DFT results

V_O with added H near the a-SiO2/a-InGaZnO4 interface (model 2), 3.2 Å from interface 1 on the amorphous InGaZnO4 side
functional: r²SCAN
remark: one site in one model; one charge is only metastable; the passivant doesn't stay bonded at the defect; includes a wider rearrangement of the stack; an unsure charge correction; the same calculation in HSE06 missed its lab check
ε(+3/+2) − E_VBM, a-InGaZnO4: 3.02 eV

V_O–S complex near the a-Al2O3/a-InGaZnO4 interface, 5.1 Å from interface 1 on the amorphous Al2O3 side
functional: HISS
remark: one site in one model; the same calculation in HSE06 missed its lab check
ε(+2/0) − E_VBM, a-InGaZnO4: 2.51 eV